First-principles data

TiAl [P4/mmm], B migration by the interstitial mechanism, in the fastest direction, along [001] by r²SCAN + harmonic transition-state theory (remark: not checked against measurements; run without spin, though r2SCAN would give the crystal moments) → base-10 logarithm of the diffusivity D (m²/s) at 100 °C -35.3, base-10 logarithm of the diffusivity D (m²/s) at 400 °C -21.9, base-10 logarithm of the diffusivity D (m²/s) at 800 °C -15.6, Arrhenius activation energy E_a of diffusion at 400 °C 2.24 eV, log10 D_0 (D_0 in m²/s, T = 400 °C) -5.1
amorphous InGaZnO₄ cooled from the melt at 3 K/ps, O atom (bonded to 2 In and 1 Ga; 3.86 Å from the defect) at interstitial H (charge -1; as a hydroxyl; nearest metals Ga at 2.4 Å, Zn at 2.6 Å, Ga at 2.6 Å, In at 2.7 Å and In at 2.9 Å) by LAK on r²SCAN geometries (remark: such values missed their lab check; a learned potential made the glass; metals trap two of the electrons, and in HSE06 such forms are almost never as stable as charge +1; includes a lasting rearrangement of the glass) → C_Q (e²qQ/h) of ¹⁷O 5.08 MHz
clean MgO(100), Cl atom (bonded to Si, and to Mg of the surface) of intact adsorbed SiMe3Cl, coverage 0.71 per nm² by HSE06 ΔSCF on r²SCAN+rVV10 geometries (remark: not checked against measurements; at best metastable, as a reacted form is lower) → Cl 2p3/2 binding energy shift relative to Cl bonded to Si in gas-phase trimethylchlorosilane -0.48 eV
Mo(110) (clean surface), reaction Mo(NtBu)2(NMe2)2 → Mo(NtBu)(NMe2)2* + NtBu* (Mo(NtBu)2(NMe2)2 = bis(tert-butylimido)bis(dimethylamido)molybdenum) at a full inhibitor layer of ethanol (bound by EtOH → C2H5O* + ½ H2; 5.9 per nm²), less one molecule per cell,, 1.54 nm² cell, gas at 10 Pa by transition-state theory on r²SCAN+rVV10 (remark: not checked against measurements; a higher saddle may lie on the way; a lower path may exist; a product has no bond to the surface, and might desorb; from a constrained structure, not a true saddle; the product can fall back, so it assumes a further step that takes 1 s; the reference layer relaxed to a lower form; with estimated vibrations) → log10 of the net turnover frequency in s⁻¹ at 150 °C, neglecting competing reactions -50.5, log10 of the net turnover frequency in s⁻¹ at 250 °C, neglecting competing reactions -44.6, log10 of the net turnover frequency in s⁻¹ at 350 °C, neglecting competing reactions -40.5
amorphous Ta₂O₅ with 4.7 OH/nm², reaction O-H* + Ru(EtCp)(dmpd) → O-Ru(dmpd)* + EtCpH (Ru(EtCp)(dmpd) = (2,4-dimethylpentadienyl)(ethylcyclopentadienyl)ruthenium), 1.27 nm² cell by HSE06-D3(BJ)//r²SCAN+rVV10 (remark: not checked against measurements; one patch of a glass that a learned potential made; the slab has a lower form) → ΔE_r for forming the adsorbed products from the non-interacting reactants -0.73 eV, reaction energy from the separated reactants to the separated products 1.20 eV, reaction energy for desorption of the gaseous product 1.93 eV
low-cristobalite SiO₂(101) with 4.9 single silanol groups per square nanometre, reaction O-Hf(NEt2)3* → O-HfH(NEt2)2* + EtN=CHMe (β-hydride elimination; following O-H* + Hf(NEt2)4 → O-Hf(NEt2)3* + HNEt2; the grafted Hf is bonded to one O and one OH of the surface), 1.63 nm² cell by HSE06-D3(BJ)//r²SCAN+rVV10 (remark: not checked against measurements) → activation energy E_a 1.85 eV
CH₃F/NiSi(010) (Ni/Si-terminated, axis convention b < a < c) by detailed balance with unit sticking on r²SCAN+rVV10//rev-vdW-DF2 (remark: the same calculation in rev-vdW-DF2 missed its lab check on binding energies) → log10 k_des (s⁻¹) at 200 °C 11.6, log10 k_des (s⁻¹) at 300 °C 11.9, log10 k_des (s⁻¹) at 400 °C 12.1
aqueous cleavage of the Si-N bond of Si(NH2)2(OH)-NHSiH3 (a cluster model of silicon nitride) by water (helped by acetic acid), 3 further explicit waters, etchant at 1 mol/L, associative path by r²SCAN-D4/SMD//B3LYP-D4 (remark: this method missed its lab check; the change with temperature is unreliable; probably overstates the barrier, as another protonated group would leave first; ωB97M-V's Si-N barriers are far below those from measured etch rates) → log10 of the pseudo-first-order Eyring rate constant per bond in s⁻¹ at 80 °C and 1 mol/L etchant 7.3
Ge(100)(2×1) with two H atoms per dimer (one on each Ge), etch step (*Ge)2(*GeH)GeF + HF(g) → (*Ge)(*GeH)GeF2 + *GeH (HF breaking the Ge-Ge back bond), 1.28 nm² cell by HSE06-D3(BJ)//r²SCAN+rVV10 (remark: not checked against measurements) → reactant adsorption energy (negative if bound) -0.48 eV, ΔE_rxn from isolated reactants to product 0.21 eV
Al₇InN₈ [Cm, no. 8], Mg_Al center, an ordered alloy, on the 2a site with 4 N neighbours at a mean 1.91 Å, with chemical potentials relative to the elements of -1.4 eV for Mg and -3.06 eV for Al by r²SCAN with HSE06 band edges (remark: not checked against measurements) → formation energy at the VBM for charge state 0 1.63 eV, formation energy at the VBM for charge state -1 2.50 eV, defect formation energy with E_F halfway between the VBM and CBM 0.24 eV
hydroxylated w-ZnO(0001) with 5.6 bridging OH nm⁻², tetrakis(dimethylamido)hafnium adsorbed, 1.08 nm² cell by HSE06-D3(BJ)//r²SCAN+rVV10 (remark: not checked against measurements; includes a rearrangement of the surface; the polar slab has an unscreened field) → ΔE_ads for the molecularly adsorbed state (negative = stable) -3.50 eV
amorphous InZnO_x (In/Zn = 1/3), O atom (of a hydroxyl; neighbours Zn at 2.02 Å (which has 4 O), In at 2.23 Å (6 O), In at 2.50 Å (6 O); H at 0.993 Å; 0.99 Å from the defect) at interstitial H (charge +1; as a hydroxyl; nearest metals Zn at 2.1 Å, Zn at 2.4 Å, In at 2.6 Å, In at 2.7 Å and Zn at 2.7 Å), 1 eV broadening, energy scale calibrated to ZnO's measured peak by r²SCAN with half a core hole (remark: such values missed their lab check; a learned potential made the glass; includes a lasting rearrangement of the glass) → leading-edge position of the O K-edge XAS at σ_abs = 0.25 Mb 532.81 eV, centre of gravity of the oxygen K-edge X-ray absorption spectrum over 528–548 eV 539.90 eV, energy of the 1st of 3 peaks in the oxygen K-edge X-ray absorption spectrum 534.6 eV, O K-edge XAS peak position (peak 2 of 3) 540.4 eV, O K-edge absorption peak energy (3rd of 3 peaks) 542.8 eV